| Formula | Space group | Functional | Mass density [g/cm^3] | Mean NN distance [Å] | a-axis lattice constant [Å] | Unit-cell parameter c [Å] | Average of the 6 shortest interatomic distances from the Co site [Å] |
|---|---|---|---|---|---|---|---|
| CoNiGeSi | P4mm | PBEsol | 7.656 | 2.349 | 3.150 | 4.772 | 2.373 |